Calculated properties

[HSEsol] trigonal Ga₁₂Al₆O₂N₁₃As₃ (P31m), middle impurity pair (remark: doubtful: it includes the strain energy of another functional's geometry): pair interaction energy (negative = attractive) = -2.627 eV
[SevenNet-0 (machine-learned potential)] orthorhombic Ag₁₁AuSn₄ (Pmmm), middle impurity pair: pair interaction energy (negative = attractive) = -0.050 eV
[DFT-r2SCAN] Zr₆PS₉Te₂, 2D sheet, distant dopant pair (remark: doubtful: the reference from which the result counts may be unsound): pair interaction energy (negative = attractive) = -0.648 eV
[PET-OMat-S (machine-learned potential)] Mg2CuPt11Ga2 (Cm), far pair: pair interaction energy (negative = attractive) = -0.165 eV
[DFT-r2SCAN] monoclinic Si₆Ge₅S (Cm), closely spaced dopants (remark: doubtful): pair interaction energy (negative = attractive) = -1.339 eV
[HSE12s] monoclinic Sr₄Ta₂PN₅ (C2/c), distant dopant pair (remark: doubtful: it includes the strain energy of another functional's geometry): pair interaction energy (negative = attractive) = -0.510 eV
[GAM] trigonal Cd₆Zn₂S₂AsSe₅ (P3m1), distant dopant pair (remark: doubtful: it includes the strain energy of another functional's geometry): pair interaction energy (negative = attractive) = 0.009 eV
[PET-MAD-S 1.6 (machine-learned potential)] orthorhombic Be₂Cd₅GaSe₈ (I222), distant dopant pair (remark: doubtful: the cell, or its vacuum, may be too small for this result): pair interaction energy (negative = attractive) = 0.729 eV
[DFT-r2SCAN] triclinic Cd₄P₇Te (P1), closely spaced dopants: pair interaction energy (negative = attractive) = -1.559 eV
[PBE0] Mg2Ag4Ga2OF13 (Pm), far pair (remark: doubtful: it includes the strain energy of another functional's geometry): pair interaction energy (negative = attractive) = 1.296 eV
[DFT (LDA)] CaSb7Te6 (Pm), close pair (remark: doubtful: it includes the strain energy of another functional's geometry): pair interaction energy (negative = attractive) = 0.206 eV
[PET-OMat-S (machine-learned potential)] triclinic Zn₂Si₃₃C₃₅ (P1), closely spaced dopants: pair interaction energy (negative = attractive) = 0.129 eV
[HISS] monoclinic Sr₂NiPt₅Ga₈ (Cm), middle impurity pair (remark: doubtful: it includes the strain energy of another functional's geometry): pair interaction energy (negative = attractive) = -0.252 eV
[DFT-HSE06] Ge2Si13As (P1), middle pair (remark: doubtful: it includes the strain energy of another functional's geometry): pair interaction energy (negative = attractive) = 0.001 eV
[DFT (LDA)] Ge3Bi10Se2Te21 (P3), close pair (remark: doubtful: it includes the strain energy of another functional's geometry): pair interaction energy (negative = attractive) = -0.523 eV
[r2SCAN+D3(BJ)] triclinic MoPt₇N₁₆ (P1), closely spaced dopants (remark: doubtful): pair interaction energy (negative = attractive) = -0.415 eV
[PET-MAD-S 1.6 (machine-learned potential)] hexagonal Sc₉NbGe₆ (P6̄), closely spaced dopants: pair interaction energy (negative = attractive) = -0.168 eV
[MACE-MPA-0 (machine-learned potential)] cubic Co₇ReFe₈ (Fd3̄m), distant dopant pair: pair interaction energy (negative = attractive) = 0.163 eV
[r2SCAN+D3(BJ)-ATM] YSc6InSiN7 (P1), far pair (remark: doubtful: it includes the strain energy of another functional's geometry): pair interaction energy (negative = attractive) = -2.013 eV
[DFT-HSE06] orthorhombic ordered PtNi₂Al₂.₅Ga₀.₅ (Imm2), middle impurity pair (remark: doubtful: it includes the strain energy of another functional's geometry): pair interaction energy (negative = attractive) = 0.174 eV
[TM] monoclinic Cd₂Al₇GeAs₈S₂ (Pm), closely spaced dopants (remark: doubtful: it includes the strain energy of another functional's geometry): pair interaction energy (negative = attractive) = -0.167 eV
[SevenNet-l3i5 (machine-learned potential)] Ta2Sn4Pt2PSe15 (Pm), middle pair (remark: doubtful: it includes the strain energy of another functional's geometry): pair interaction energy (negative = attractive) = -0.032 eV
[HSE06+D3(BJ)] Be13AsTe12 (P-1), middle pair (remark: doubtful: it includes the strain energy of another functional's geometry): pair interaction energy (negative = attractive) = -0.055 eV
[MACE-MPA-0 (machine-learned potential)] triclinic Ca₆GaAu₇ (P1), middle impurity pair (remark: doubtful: the cells may differ in a second way, such as a distortion that only some of them made, so their differences needn't come from the stated change): pair interaction energy (negative = attractive) = -0.226 eV
[DFT-r2SCAN] monoclinic ordered Sr₃Ga₄.₅Al₆.₅Zn (C2), middle impurity pair (remark: doubtful): pair interaction energy (negative = attractive) = 0.059 eV
[CHGNet 0.3.0 (machine-learned potential)] Ga2Al9InP6Sb6 (P1), middle pair: pair interaction energy (negative = attractive) = 0.008 eV
[r2SCAN+rVV10] triclinic Sr₄Zn₃SF₁₃ (P1), distant dopant pair (remark: doubtful: the reference from which the result counts may be unsound): pair interaction energy (negative = attractive) = -0.573 eV
[mBEEF] monoclinic Zr₂Sn₄S₅ClSe₆ (Cm), distant dopant pair (remark: doubtful: it includes the strain energy of another functional's geometry): pair interaction energy (negative = attractive) = 0.208 eV
[rMS-RPBEl] Ta6VMo5C2N6 (P4mm), middle pair (remark: doubtful: it includes the strain energy of another functional's geometry): pair interaction energy (negative = attractive) = -0.103 eV
[rVV10] monoclinic Bi₆S₁₁I (C2/m), closely spaced dopants: pair interaction energy (negative = attractive) = -1.319 eV
[r2SCAN+rVV10] monoclinic Hf₁₅Te₁₀Br₂ (Cm), closely spaced dopants (remark: doubtful: it includes the strain energy of another functional's geometry): pair interaction energy (negative = attractive) = 0.036 eV
[EAM (force field)] monoclinic Au₉Cu₈Ag (Cm), distant dopant pair (remark: doubtful: the cell, or its vacuum, may be too small for this result): pair interaction energy (negative = attractive) = 0.013 eV